Within HSE06, NaCsSeO4 in I-4 is found to have an E_f of -1.42 eV/atom. Cl6 Sr1 Ti1 in R-3m was studied in r2SCAN, where its E_f equals -2.13 eV/atom. Within r2SCAN, B2 Ga1 O6 Sr1 in R-3 is found to have an E_f of -2.43 eV/atom. Within SOGGA11, Sc6AsPS4 in C2/m is found to have an E_f of -1.89 eV/atom. Ni1 Ta1 in P4/nmm was studied in RPA@r2SCAN, where its E_f equals -0.23 eV/atom. Within HSE06, Ga2 Ir2 Mg1 Y1 in P-3m1 is found to have an E_f of -0.77 eV/atom. Within HSE06, C1 N1 Ti1 V1 in R-3m (remark: doubtful: it includes the strain energy of another functional's geometry) is found to have an E_f of -1.14 eV/atom. Within PET-OMat-S (machine-learned potential), Cu2 Ga1 Si1 in P4/mmm is found to have an E_f of 0.08 eV/atom. Within PBEsol, Cd3 S2 Se2 Sn1 in R3m is found to have an E_f of -0.50 eV/atom. Within PBEsol, Ag2 F1 H2 Rb1 in I4/mmm is found to have an E_f of -0.41 eV/atom. Within r2SCAN, NbHf5C6 in P-3m1 is found to have an E_f of -1.08 eV/atom. Within PET-OMAD-S (machine-learned potential), Pd7 V1 in I4/mmm is found to have an E_f of -0.18 eV/atom. Within TM, B1 Bi1 Ca1 O4 in C2/m (remark: doubtful: it includes the strain energy of another functional's geometry) is found to have an E_f of -2.28 eV/atom. Bi1 Hf2 Ir2 Sb1 in P-4m2 was studied in r2SCAN, where its E_f equals -0.87 eV/atom. Ag2SiSe3 in Imm2 was studied in r2SCAN, where its E_f equals -0.29 eV/atom. Sc2C3N6 in R-3c was studied in r2SCAN, where its E_f equals -0.90 eV/atom. Cu2 Ti1 Zn1 in Fm-3m was studied in RPA@r2SCAN, where its E_f equals -0.16 eV/atom. Hg1 S1 Sn1 in Pmn21 was studied in PBEsol, where its E_f equals -0.26 eV/atom. Within r2SCAN, Au1 Ba1 La1 O4 in I4mm is found to have an E_f of -2.10 eV/atom. Within PET-MAD-S 1.6 (machine-learned potential), Ge2 Si4 Ti2 W1 in C222 is found to have an E_f of -0.35 eV/atom. Au2 Bi3 Ca6 Cu1 in Immm was studied in r2SCAN+D4 (remark: doubtful: it includes the strain energy of another functional's geometry), where its E_f equals -0.75 eV/atom. Within MACE-MPA-0 (machine-learned potential), H1 I3 Rb4 in Cmmm is found to have an E_f of -1.24 eV/atom. Within PBEsol, ZnSiAs2 in Pna21 is found to have an E_f of -0.16 eV/atom. In the lab, ZnSiAs2 (I-42d) shows a formation enthalpy of -92.9 kJ/mol, or -0.241 eV/atom. Within PET-OMat-S+D3(BJ) (machine-learned potential), ordered InSBr0.5I0.5 in Cm is found to have an E_f of -0.78 eV/atom.